* La4NP2Bi [Cmcm]: SG4 DOS within ~0.4 eV of EF 0.250 states/eV per atom
* Mg4ZnSe5 [R3m], (11-20) surface, 4.1 Å film: LDA VBM depth below vacuum 6.26 eV
* YAgAl [P-62m], (10-10) surface plane, 18.6 Å thin film: r²SCAN+SOC electron work function 3.18 eV
* Sc6ZnTe2 [P-62m], Ti on the Sc site (12-fold site), 1/18 substitution: PET-OMat-S (machine-learned potential) substitution energy 0.41 eV
* Zr5Mo [P4/mmm], (110) surface plane, 9.3 Å thin film: v2-sregTM DOS within ~0.2 eV of EF 1.288 states/eV per atom
* Ta [P6_3/mmc]: r²SCAN length of lattice vector a 5.447 angstrom, cell length c 8.663 angstrom
* TbB12 [Fm-3m], (001) surface, 7.4 Å film: PBEsol γ_surf 3.98 J/m²
* stannite-type Cu2CdSnTe4, Sr on the Cd site, 1/4 substitution: HISS theoretical widest DOS gap near the Fermi level EF 1.180 eV, theoretical gap between the highest occupied and lowest unoccupied levels 1.180 eV
* Hf6In2N [P-3m1]: PET-OMat-S (machine-learned potential) heat of formation -0.52 eV per atom
* ZrTi3V2C6 [C2/m]: r²SCAN length of lattice vector a 10.17 angstrom, lattice parameter b 3.065 angstrom, cell length c 8.685 angstrom, ρ 5.540 g cm⁻³, ⟨dNN⟩ 2.110 angstrom, lattice parameter β (conventional cell) 115.2 °
* Sn4PtS3Se7 [Cm]: rev-vdW-DF2 (remark: doubtful: differences from other cells or methods may come from unequal k-meshes, smearings or other settings) hole effective mass (harmonic mean over directions) 0.583 m₀
* MgCd4S3Te2 [I-4m2]: PET-OMat-S+D3(BJ) (machine-learned potential) bulk modulus 50 GPa